With DFT-HSE06, we obtain for an interstitial lithium atom in rutile stannic oxide (in the lowest form on its migration path) (remark: not checked against measurements) a lowest principal value of the elastic dipole (positive if it expands the crystal) (charge +1, Fermi level at the valence band top) of 2.0 eV, a middle principal value of the elastic dipole (positive if it expands the crystal) (charge +1, Fermi level at the valence band top) of 6.1 eV and a highest principal value of the elastic dipole (positive if it expands the crystal) (charge +1, Fermi level at the valence band top) of 6.1 eV. Calculations on Rh on Ga's site in β-Ga2O3 in C2/m (in its lowest form at each charge) with DFT-r2SCAN (remark: not checked against measurements) yield a lowest principal value of the elastic dipole (positive if it expands the crystal) (charge 0) of 1.5 eV, a middle principal value of the elastic dipole (positive if it expands the crystal) (charge 0) of 3.4 eV and a highest principal value of the elastic dipole (positive if it expands the crystal) (charge 0) of 3.8 eV. Calculations on a phosphorus–fluorine defect pair (P_Si–F_O) in alpha-quartz silicon dioxide (in its lowest form at each charge) with DFT-r2SCAN (remark: not checked against measurements) yield a lowest principal value of the elastic dipole (positive if it expands the crystal) (charge 0) of 0.3 eV, a middle principal value of the elastic dipole (positive if it expands the crystal) (charge 0) of 4.3 eV and a highest principal value of the elastic dipole (positive if it expands the crystal) (charge 0) of 8.7 eV. With DFT-r2SCAN, we obtain for lanthanum-site chromium in hexagonal lanthana in P-3m1 (in its lowest form at each charge) (remark: the supercell may bias an open shell's anisotropy; not checked against measurements) a lowest principal value of the elastic dipole (positive if it expands the crystal) (charge +1, Fermi level at the valence band top) of -8.9 eV, a middle principal value of the elastic dipole (positive if it expands the crystal) (charge +1, Fermi level at the valence band top) of -8.8 eV and a highest principal value of the elastic dipole (positive if it expands the crystal) (charge +1, Fermi level at the valence band top) of 3.3 eV.